Formula  Symmetry  Theory  Calculated smallest direct gap [eV]
YInN2  I41/amd  HSE06@PBE  2.169